Computed values

Calculations on CH3CH2I* → CH2CH2I* + H* on Ru(0001) with 1.9 nm⁻² of preadsorbed 1,3-cyclohexadiene (1.59 nm² cell, chd: 1,3-cyclohexadiene) with rev-vdW-DF2 (remark: this method missed its lab check on clean surfaces' barriers; only an estimate, as no saddle converged; a reactant or product has no intact minimum; further bonds break past the saddle) yield a transition-state energy relative to the adsorbed reactant of 0.98 eV.
With optB88-vdW//rev-vdW-DF2, we obtain for the loss of one H atom from adsorbed CH2CCH2 to the Co(0001) surface, leaving CH2CCH* and H* (remark: the same calculation in rev-vdW-DF2 missed its lab check; the program warned about an electronic state; the saddle is mainly another motion than the bond's breaking) a transition-state energy relative to the adsorbed reactant of 0.33 eV.
With B3LYP-D4/C-PCM, we obtain for the second transition state in the aqueous cleavage of the Si-Si bond of SiH3-SiH3 (a cluster model of silicon) by HF (2 further explicit waters, etchant at 1 mol/L, associative path; at this point: Si-Si breaks and H transfer) a Si–Si distance to the leaving group of 2.694 Å and an imaginary-mode frequency ν_i (magnitude) of 129 1/cm.
Calculations on the etch step (*N)SiF3 + FNO(g) → *N(NO) + SiF4(g) (FNO breaking the last Si-N back bond; once the site has reacted with 2 HF) on β-Si3N4(0001) with 6.0 NH2 and 6.0 NH per nm² (1.50 nm² cell) with transition-state theory on HSE06-D3(BJ)//r²SCAN+rVV10 (remark: r2SCAN+rVV10 missed its lab check on barriers; a lower path may exist) yield a log10 of the reaction rate per free site in s⁻¹ from the gas phase at 1 Torr and 25 °C of -4.3, a log10 of the reaction rate per free site in s⁻¹ from the gas phase at 1 Torr and 250 °C of -2.2, a log10 of the reaction rate per free site in s⁻¹ from the gas phase at 1 Torr and 600 °C of -1.0, a base-10 logarithm of the first-order rate constant in s⁻¹ for reaction of the adsorbed reactant at 25 °C of 1.1, a base-10 logarithm of the first-order rate constant in s⁻¹ for reaction of the adsorbed reactant at 250 °C of 5.6 and a base-10 logarithm of the first-order rate constant in s⁻¹ for reaction of the adsorbed reactant at 600 °C of 7.9.
With ωB97M-V/SMD//B3LYP-D4, we obtain for In–As bond oxidation in In(OH)2(H2O)-AsH2 (InAs cluster model) by aqueous H2O2 (1 M etchant, +6 explicit H2O, multi-step oxidation) (remark: this method missed its lab check; the change with temperature is unreliable; probably too high, as this functional overestimates saddles with a long O-O bond; the metal has fewer neighbors than in many solids, so may react far more easily than its film; the metal may hold too few waters; ωB97M-V's barriers on metals are below measured ones) a largest free energy barrier at 80 °C measured from the reactants or any preceding minimum of 122.7 kJ/mol and a log10 k (Eyring, per bond, k in s⁻¹, 80 °C, 1 M etchant) of -5.3.
Calculations on a struck N lattice atom in hexagonal GaN (gallium(III) nitride) (space group P6_3mc) (wurtzite phase, primary knock-on atom with 4 Ga nearest neighbors, 192-atom simulation cell, T = 0 K, initial velocity along [-1 0.57 0.43 0.55], 33° from the vector to a nearest neighbor, aimed 1.1 Å wide of the Ga atom 1.6 Å ahead, one 17.2 eV recoil event) with r²SCAN molecular dynamics yield a potential energy increase ΔU with respect to the ideal lattice after 2.92 fs of 2.28 eV, a potential energy increase ΔU with respect to the ideal lattice after 3.66 fs of 3.62 eV, a potential energy increase ΔU with respect to the ideal lattice after 5.16 fs of 6.82 eV, a potential energy increase ΔU with respect to the ideal lattice after 7.64 fs of 8.95 eV, a potential energy increase ΔU with respect to the ideal lattice after 11.81 fs of 7.70 eV and a potential energy increase ΔU with respect to the ideal lattice after 17.48 fs of 10.97 eV.
With harmonic transition-state theory on optB88-vdW//rev-vdW-DF2, we obtain for the reaction SiH2SiH2* → 2 SiH2* on Si-terminated HfSi(210) (axes b < c < a) (remark: the same calculation in rev-vdW-DF2 missed its lab check on barriers) a log10 of the forward rate coefficient in s⁻¹ at 200 °C of 4.0, a log10 of the forward rate coefficient in s⁻¹ at 300 °C of 5.5, a log10 of the forward rate coefficient in s⁻¹ at 400 °C of 6.7 and a 300 °C reverse rate constant per site at unit coverages, log10(k/s⁻¹) of 6.8.
Calculations on the reaction Ba* + 2 F* + 2 H(Me2amd)(g) → Ba vacancy + Ba(Me2amd)2(g) + 2 HF(g) (Me2amd = N,N'-dimethylacetamidinate) at a top Ba atom (originally bonded to 7 F) on BaF2(111) surface (1.48 nm² supercell) with rev-vdW-DF2//r²SCAN+rVV10 (remark: r2SCAN+rVV10 missed its lab check on which materials etch) yield an overall reaction energy per removed atom of 6.94 eV.
Calculations on Al on Ti's site next to a vacancy of O in tetragonal SrTiO3 (space group I4/mcm) (charge +1, on the O site with 2 Ti at 1.96 Å and 4 Sr at 2.76 Å, atom: Al with 5 O at 1.78 to 1.90 Å, part of the defect) with PBEsol ΔSCF on r²SCAN geometries (remark: such values missed their lab check, which had only other elements) yield an Al 2p core-level binding energy shift relative to substitutional Al on the Ti site in charge state -1 of 0.01 eV.
With HSE06 on r²SCAN+rVV10 geometries, we obtain for Ti-site co-substituted α-PbO2-type TiO2 (3 V + 1 Li, 16-f.u. cell) (relaxed to zero stress, lowest-energy configuration sampled) (remark: the same calculation in r2SCAN+rVV10 missed its lab check; these methods wrongly put other TiO2 phases below rutile; the α-PbO2-type cell's phonons weren't tested) a relative energy (rutile = 0) of 1.5 meV per formula unit.
Calculations on a Ga atom (bonded to 4 O; 3.68 Å from the defect) at an O vacancy holding one H (charge +1; as H on metal; the missing O was bonded to 3 Ga; nearest metals Ga at 1.8 Å, Ga at 2.1 Å, Ga at 2.4 Å, Ga at 3.2 Å and Ga at 3.5 Å) in Ga2O3 with an amorphous structure with LAK on r²SCAN geometries (remark: such values missed their lab check; a learned potential made the glass) yield a C_Q(⁷¹Ga) of -24.3 MHz.
With r2SCAN, we obtain for an In atom (with a share of the trapped electrons; neighbours O at 2.09, 2.21, 2.32 and 2.38 Å; nearest metal In at 3.03 Å; 2.85 Å from the defect) at interstitial H (charge -1; as a hydroxyl; nearest metals Zn at 2.5 Å, In at 2.6 Å, In at 2.8 Å, In at 2.9 Å and In at 3.3 Å) in amorphous multicomponent oxide with In, Ga and Zn cations in a mole ratio of 10:1:1 (remark: a learned potential made the glass; it may ionize in a larger cell; metals trap two of the electrons, and in HSE06 such forms are almost never as stable as charge +1) a number of s electrons gained within the atom's sphere on introducing the defect of 0.13.
Calculations on an O atom (bonded to 2 In and 2 Zn; 3.63 Å from the defect) at an O vacancy (charge +2; the missing O was bonded to 2 In and 2 Zn; nearest metals Zn at 1.7 Å, In at 2.2 Å, In at 2.3 Å, Zn at 2.9 Å and Zn at 3.2 Å) in amorphous In-Zn oxide (In:Zn = 1:2) with LAK on r²SCAN geometries (remark: such values missed their lab check; a learned potential made the glass; the sign means little, as η is near 1) yield a ¹⁷O QCC (C_Q) of 1.83 MHz.
Calculations on subsurface interstitial N under the Al-terminated NiAl(100) surface (the most weakly bound atom of an adsorbed layer of 10.6 N atoms/nm² (7 per cell), with the others left on the surface, most stable site 2.15 to 4.3 Å deep) with r²SCAN+rVV10 on rescaled rev-vdW-DF2 geometries (remark: the same calculation in rev-vdW-DF2 missed its lab check on pure metals) yield an energy referenced to nitrogen adsorbed on the surface of 3.00 eV.
Calculations on W on Al's site in PtAl2 (space group Fm-3m) with PBEsol on r²SCAN geometries (remark: not checked against measurements) yield a solution energy of W relative to bulk W and bulk Al of 2.69 eV.
Calculations on an O atom (neighbours Zn at 1.97 Å (which has 4 O), Zn at 1.97 Å (4 O), Ga at 2.00 Å (5 O), Zn at 2.08 Å (4 O); 2.56 Å from the defect) at an O vacancy (charge +2; the missing O was bonded to 4 Zn; nearest metals Zn at 1.9 Å, Zn at 2.2 Å, Zn at 2.4 Å, Zn at 2.7 Å and Zn at 2.9 Å) in amorphous multicomponent oxide with In, Ga and Zn cations in a mole ratio of 1:1:2 with HSE06 on r²SCAN geometries (remark: such values missed their lab check; a learned potential made the glass) yield a ¹⁷O QCC (C_Q) of 3.49 MHz and an electric field gradient asymmetry parameter of 0.34.